Computed values

RPBE//rev-vdW-DF2 gives SiHN(CH3)2/RuSi(110) (CsCl-type, Ru/Si-terminated) (remark: the same calculation in rev-vdW-DF2 missed its lab check) a formation energy (gas-phase reference states: CH4, NH3, SiH4, H2) of 1.55 eV.
r²SCAN predicts that interstitial O in amorphous In-Ga-Zn-O with an In:Ga:Zn atomic ratio of 4:1:1 (peroxide dumbbell when relaxed at charge 0, O–Zn 2.01 Å and O–In 2.21/2.65 Å at one end, O–In 2.20/2.26 Å at the other, ε_F at CBM, vs. ½O2) (remark: a learned potential made the glass; not checked against measurements, and a related check on crystals missed; a single hole may be bound too weakly; one site in one model; includes a lasting rearrangement of the glass) has a formation energy of the defect in the -1 charge state of 0.21 eV.
HSE predicts that the N-for-O substitution in amorphous Ga-Zn oxide with 5 Ga to every 1 Zn (O site originally coordinated by two Ga (1.80, 1.83 Å) and one Zn (2.03 Å), Fermi level at the CBM, referenced to ½N2 and ½O2) (remark: a learned potential made the glass; not checked against measurements, and a related check on crystals missed; a single hole may be bound too weakly; one site in one model) has a formation energy of the defect in the 0 charge state of 4.92 eV.
r2SCAN+rVV10//rev-vdW-DF2 gives SiH2Cl on Mo(111) (remark: the same calculation in rev-vdW-DF2 missed its lab check) a ΔE_f (vs. SiH4(g), HCl(g), H2(g)) of -4.04 eV.
HSE predicts that fluorine interstitial (F_i) in amorphous In-Zn oxide with In:Zn = 1:2 (fluoride bridging three Zn atoms when the charge is -1, Zn–F bonds 1.88 Å, 2.26 Å and 2.30 Å long, E_F at the conduction band bottom, F chemical potential taken from ½F2) (remark: a learned potential made the glass; not checked against measurements; one site in one model) has a formation energy of the defect in the -1 charge state of -2.55 eV.
HSE gives a-InGaZnO4 + 1 H2O (incorporated molecularly or as 2 OH) (at a site beside a void where it rests at charge 0 as two hydroxyls, with O bonded to Ga at 1.87 Å, In at 2.23 Å, and O bonded to Zn at 1.99 Å, In at 2.12 Å, Fermi level at the conduction band minimum, against water vapour) (remark: a learned potential made the glass; not checked against measurements, and a related check on crystals missed; without dispersion; one site in one model) a formation energy of the defect in the 0 charge state of -0.73 eV.
r2SCAN+rVV10//rev-vdW-DF2 gives Co(CH3C(O)CHC(CH2)O)(acac) adsorbed on Co/Si-terminated CoSi(100) (acac: acetylacetonate) (remark: the same calculation in rev-vdW-DF2 missed its lab check; the energy of spin polarization is rev-vdW-DF2's; the slab's lower magnetic state isn't used) a ΔE_f [Co(s), CH4(g), H2O(g), H2(g) reference] of 10.03 eV.
rev-vdW-DF2 gives SiHCH3 adsorbed on C49 TiSi2(021) with Si termination (a < c < b setting) (remark: this method missed its lab check) a ΔE_f (vs. CH4(g), SiH4(g), H2(g)) of -0.47 eV.
HSE06 (relaxed in HSE06) gives fluorine interstitial (F_i) in amorphous Ga-Zn oxide with Ga:Zn = 1:2 (site where it relaxes to a fluoride ion in the -1 charge state, F coordinated to two Ga (2.01, 2.11 Å) and one Zn (2.28 Å), Fermi level at the CBM, referenced to ½F2) (remark: a learned potential made the glass; not checked against measurements; one site in one model) a formation energy of the defect in the -1 charge state of -2.84 eV.
r²SCAN predicts that an N vacancy near the interface of Si4O5N2 on Si(001) (3.0 Å into the amorphous Si4O5N2 from interface 2, at a site bonded to 3 Si, Fermi level at the VBM of Si, against N2 molecules) (remark: one site in one model; the defect moves or rebonds away from this site; not checked against measurements) has a formation energy, charge state +1 of 3.23 eV and a formation energy, charge state -1 of 3.80 eV.
RPBE//rev-vdW-DF2 predicts that NbF2(ads) on NbSi2(10-12) with Si termination (remark: the same calculation in rev-vdW-DF2 missed its lab check; the surface itself rearranges) has a formation energy relative to Nb(s), HF(g) and H2(g) of -2.42 eV.
optB88-vdW//rev-vdW-DF2 gives CH2CH on Pt(111) (remark: the same calculation in rev-vdW-DF2 missed its lab check) an energy of formation from CH4(g) and H2(g) of 1.42 eV.